DFT results

Q: What does r2SCAN+rVV10 give for the reaction Br(g) → Br(surface) on Br-adsorbed Mo(100) (θ = 10.1 Br/nm², initially adsorbate-free surface) (0.79 nm² supercell) (remark: this method missed its lab check; r2SCAN+rVV10's magnetism here may be an artefact)?
A: The mean reaction energy (from zero up to this coverage) is -3.82 eV.

Q: What does rev-vdW-DF2//r2SCAN+rVV10 give for the reaction 1/2 O2(g) → O(surface) on diamond(111), with one H on each top C atom, after adsorbing 2.3 O per nm² (0.88 nm² supercell) (remark: r2SCAN+rVV10 missed its lab check on metals)?
A: The mean reaction energy (from zero up to this coverage) is -1.69 eV and the mean reaction energy (from 1.1 per nm² up to this coverage) is -1.75 eV.

Q: What does rev-vdW-DF2//r2SCAN+rVV10 give for the reaction 1/2 H2(g) → H(surface) on H-adsorbed Rh(100) (θ = 7.0 H/nm², initially adsorbate-free surface) (1.15 nm² supercell) (remark: r2SCAN+rVV10 missed its lab check)?
A: The mean reaction energy (from zero up to this coverage) is -0.52 eV and the mean reaction energy (from 3.5 per nm² up to this coverage) is -0.51 eV.

Q: What does RPBE//r2SCAN+rVV10 give for the reaction NH2(surface) + 1/2 Cl2(g) → Cl(surface) + 1/2 N2(g) + H2(g) on β-Si3N4(10-10) terminated by 4.5 NH2 and 4.5 NH per nm², after substitution of 0.8 NH2 per nm² by Cl (1.32 nm² supercell) (remark: not checked against measurements)?
A: The mean reaction energy (from zero up to this coverage) is -0.46 eV.

Task: estimate the RPBE//r2SCAN+rVV10 result for the reaction N(surface) + 3/2 F2(g) → 3 F(surface) + 1/2 N2(g) on F-modified GaN(0001) surface (3 F per 4 top Ga) after exchanging 2.9 N per nm² for 3 F each (1.05 nm² supercell) (remark: not checked against measurements; a rebuilt layer, which a real surface needn't reach; the polar slab has an unscreened field).
Answer: mean reaction energy (from zero up to this coverage) -9.12 eV

Task: estimate the RPBE//r2SCAN+rVV10 result for the reaction HCl(g) → HCl(surface, split or whole) on reconstructed hydroxylated tetragonal SrTiO3(001) with SrO termination, μ2-OH bridging two Sr plus lattice OH, after adsorption of 5.0 HCl/nm² (1.21 nm² supercell) (remark: not checked against measurements; a rebuilt layer, which a real surface needn't reach).
Answer: mean reaction energy (from zero up to this coverage) -1.35 eV and mean reaction energy (from 3.3 per nm² up to this coverage) -1.35 eV

Q: What does RPBE//r2SCAN+rVV10 give for the reaction H(surface) + HCl(g) → Cl(surface) + H2(g) on Ge(100)(2×1)-H (one H atop each dimer atom) with 1.6 Cl per nm² substituted for H (1.28 nm² supercell) (remark: r2SCAN+rVV10 missed its lab check on metals)?
A: The mean reaction energy (from zero up to this coverage) is -0.57 eV and the mean reaction energy (from 0.8 per nm² up to this coverage) is -0.62 eV.

Task: estimate the (RPA+rSE)@PBEsol//r2SCAN+rVV10 result for the reaction HF(g) → HF(surface, split or whole) on monolayer-H-terminated 4H-SiC(000-1), one H per surface C atom, after adsorbing 4.1 HF per nm² (0.98 nm² supercell) (remark: r2SCAN+rVV10 missed its lab check on metals; a rebuilt layer, which a real surface needn't reach; on the hexagonally stacked one of this polytype's two terraces).
Answer: mean reaction energy (from zero up to this coverage) -1.23 eV

Q: What does RPBE//r2SCAN+rVV10 give for the reaction HF(g) → F(surface) + 1/2 H2(g) on F-adsorbed Ag(100) (θ = 6.0 F/nm², initially adsorbate-free surface) (1.33 nm² supercell) (remark: r2SCAN+rVV10 missed its lab check)?
A: The mean reaction energy (from zero up to this coverage) is 0.42 eV.

Q: What does HSE06//r2SCAN+rVV10 give for the reaction 1/2 H2(g) → H(surface) on initially bare Si0.5Ge0.5(100)-p(2×2) with buckled dimers after adsorption of 6.5 H per nm² (1.23 nm² supercell) (remark: r2SCAN+rVV10 missed its lab check on metals; one random arrangement of the alloy)?
A: The mean reaction energy (from zero up to this coverage) is -0.85 eV and the mean reaction energy (from 4.9 per nm² up to this coverage) is -0.90 eV.

Q: What does RPBE//r2SCAN+rVV10 give for the reaction O(g) → O(surface) on bare TaN(100) in the cubic structure following oxygen adsorption, 10.4 × 10¹⁴ cm⁻² O added (0.77 nm² supercell) (remark: not checked against measurements; a lower structure may exist; a rebuilt layer, which a real surface needn't reach; r2SCAN+rVV10's magnetism here may be an artefact; the slab may be too thin; the starting surface has a lower form)?
A: The mean reaction energy (from zero up to this coverage) is -6.87 eV.

Task: estimate the r2SCAN+rVV10 result for the reaction H2S(g) → S(surface) + H2(g) on S-adsorbed Ru(10-10) (θ = 8.7 S/nm², initially adsorbate-free surface) (0.92 nm² supercell) (remark: this method missed its lab check; r2SCAN+rVV10's magnetism here may be an artefact).
Answer: mean reaction energy (from zero up to this coverage) -2.63 eV

Q: What does r2SCAN+rVV10 give for the reaction 1/2 H2(g) → H(surface) on H-adsorbed monolayer MoS2 at a coverage of 1.4 H nm⁻² (1.40 nm² supercell) (remark: not checked against measurements)?
A: The mean reaction energy (from zero up to this coverage) is 1.30 eV.

Q: What does r2SCAN+rVV10 give for the reaction HI(g) → I(surface) + 1/2 H2(g) on I-adsorbed Nb(110) (θ = 3.3 I/nm², initially adsorbate-free surface) (0.92 nm² supercell) (remark: this method missed its lab check)?
A: The mean reaction energy (from zero up to this coverage) is -3.20 eV.

Task: estimate the RPBE//r2SCAN+rVV10 result for the reaction 1/2 F2(g) → F(surface) on F-covered HfN(100) at a coverage of 9.8 F atoms/nm², starting from the clean surface (0.81 nm² supercell) (remark: not checked against measurements; a rebuilt layer, which a real surface needn't reach; r2SCAN+rVV10's magnetism here may be an artefact).
Answer: mean reaction energy (from zero up to this coverage) -4.69 eV and mean reaction energy (from 7.4 per nm² up to this coverage) -4.51 eV

Q: What does HSE06//r2SCAN+rVV10 give for the reaction F(g) → F(surface) on F-covered GaAs(110) at a coverage of 8.9 F atoms/nm², starting from the clean surface (1.35 nm² supercell) (remark: r2SCAN+rVV10 missed its lab check on metals; a rebuilt layer, which a real surface needn't reach)?
A: The mean reaction energy (from zero up to this coverage) is -4.14 eV.

Q: What does rev-vdW-DF2//r2SCAN+rVV10 give for the reaction HF(g) → HF(surface, split or whole) on previously adsorbate-free (110) face of rutile-structure SnO2 loaded with 3.1 HF per square nanometer (1.29 nm² supercell) (remark: not checked against measurements; sensitive to the slab's thickness)?
A: The mean reaction energy (from zero up to this coverage) is -1.86 eV and the mean reaction energy (from 2.3 per nm² up to this coverage) is -1.66 eV.

Task: estimate the r2SCAN+rVV10 result for the reaction I(g) → I(surface) on I-covered TiN(100) at a coverage of 11.2 I atoms/nm², starting from the clean surface (0.71 nm² supercell) (remark: not checked against measurements; a rebuilt layer, which a real surface needn't reach).
Answer: mean reaction energy (from zero up to this coverage) -2.07 eV

Q: What does RPBE//r2SCAN+rVV10 give for the reaction O(surface) + 2 HBr(g) → 2 Br(surface) + H2O(g) on rearranged bare monoclinic ZrO2(001) after replacement of 0.9 O/nm² with 2 Br each (1.07 nm² supercell) (remark: not checked against measurements)?
A: The mean reaction energy (from zero up to this coverage) is -2.00 eV.

Task: estimate the HSE06//r2SCAN+rVV10 result for the reaction O(surface) + Cl2(g) → 2 Cl(surface) + 1/2 O2(g) on chlorine-modified α-MoO3(010) (0.8 O/nm² of the bare surface replaced, each by 2 Cl) (1.29 nm² supercell) (remark: not checked against measurements; a rebuilt layer, which a real surface needn't reach; the slab may be too thin).
Answer: mean reaction energy (from zero up to this coverage) 1.58 eV

Task: estimate the HSE06//r2SCAN+rVV10 result for the reaction HCl(g) → HCl(surface, split or whole) on amorphous Al2O3 with OH (rearranged, 1.8 HCl adsorbed per nm²) (1.11 nm² supercell) (remark: not checked against measurements; a rebuilt layer, which a real surface needn't reach; one patch of a glass that a learned potential made).
Answer: mean reaction energy (from 0.9 per nm² up to this coverage) -0.82 eV

Task: estimate the rev-vdW-DF2//r2SCAN+rVV10 result for the reaction O(surface) + F2(g) → 2 F(surface) + 1/2 O2(g) on F-substituted hexagonal La2O3(0001), initially bare, with 0.8 O per nm² each swapped for 2 F (1.20 nm² supercell) (remark: not checked against measurements).
Answer: mean reaction energy (from zero up to this coverage) -5.19 eV

Q: What does r2SCAN+rVV10 give for the reaction HCl(g) → Cl(surface) + 1/2 H2(g) on initially bare Si(111), with adatoms and rest atoms (2×2), after adsorbing 3.9 Cl per nm² (1.53 nm² cell) (remark: this method missed its lab check on metals)?
A: The mean reaction energy (from zero up to this coverage) is -1.83 eV.

Task: estimate the RPBE//r2SCAN+rVV10 result for the reaction HBr(g) → HBr(surface, split or whole) on initially bare monoclinic WO3(001), after adsorbing 1.8 HBr per nm² (1.08 nm² cell) (remark: not checked against measurements).
Answer: mean reaction energy (from zero up to this coverage) 0.02 eV and mean reaction energy (from 0.9 per nm² up to this coverage) -0.16 eV